DFT results

BaZn2GaSn in I4mm
functional: r²SCAN
Bader volume averaged over Ba sites: 26.9 Å³
Bader volume averaged over Zn sites: 19.4 Å³
Bader volume averaged over Ga sites: 22.6 Å³
Bader volume averaged over Sn sites: 30.8 Å³

AlInS$_{3}$ in No. 36
functional: r2SCAN+rVV10
Bader volume averaged over In sites: 17.6 Å³
Bader volume averaged over Al sites: 5.1 Å³
Bader volume averaged over S sites: 27.3 Å³